Simulation summary

HoTeI (Pmmn, No. 59) was studied in r2SCAN+rVV10, where its effective mass of electrons in the layer plane equals 0.58 m_0, its electron DOS effective mass equals 1.5 m_0, its effective conduction band density of states (300 K) equals 4.5e+19 cm⁻³, its energy offset of the second conduction band from the first equals 0.00 eV, its effective mass (holes) equals 0.52 m_0 and its intralayer hole effective mass equals 0.35 m_0.

Within r2SCAN+U+rVV10, NiAu2F8 (C2, No. 5) is found to have an effective mass of electrons in the layer plane of 1.6 m_0, an electron DOS effective mass of 6.3 m_0, an effective conduction band density of states (300 K) of 3.9e+20 cm⁻³, a gap to the next-higher conduction band in the same spin channel of 0.02 eV, an effective mass (holes) of 9.0 m_0 and an intralayer hole effective mass of 25 m_0.